Simulation summary

AlCo4Y (space group P6222, #180) was studied in r²SCAN, where its ρ_calc equals 6.70 g/cm3, its decomposition energy ΔEd (compound minus competing phases) equals 58 meV per atom, its cohesive energy equals 4.64 eV atom⁻¹ and its density of states at the Fermi level equals 0.83 per eV per atom.